r2SCAN on r2SCAN+rVV10 geometries gives intact adsorbed SF4 on amorphous HfO2 with 6.7 OH per nm² (coverage 0.84 per nm²) (remark: one small patch, and a learned potential made the glass) a shift of the vacuum level by the adsorbate (relative to the adsorbate-free surface) of 0.03 eV.